gaseous MnCl(CO)4, name: tetracarbonylchloromanganese | ωB97X-D3(BJ) | R_Mn–Cl: 2.225 Å | minimum center–ligand bond length r(Mn–C): 1.815 Å | maximum Mn–C distance (central atom to ligand): 1.893 Å | smallest angle subtended at manganese by two bonded carbon atoms: 91 degrees | max. bond angle C-Mn-C: 173 degrees | minimum C-Mn-Cl angle: 87 degrees